{"compound": "Al2 Lu1 O6 Sc1", "space_group": "P-3m1, #164", "method": "r²SCAN", "calculated band gap [eV]": 4.47}
{"compound": "chalcostibite CuSbS2 (100) surface", "space_group": "Pnma, #62", "system": "9.2 Å slab", "method": "HSE", "calculated band gap [eV]": 1.03, "observed": "bulk CuSbS2 (Pnma): band gap = 1.5 eV"}
{"compound": "tetragonal LaC2 (001) surface", "space_group": "I4/mmm, #139", "system": "13.1 Å slab", "method": "r²SCAN+D3(BJ)", "work function Φ [eV]": 3.85}
{"compound": "Bi2Sb2Se3Te3", "space_group": "Cm", "system": "(010) surface, 4.2 Å film", "method": "PET-OMAD-S+D3(BJ) (machine-learned potential)", "surface energy per unit area [J/m^2]": 0.56}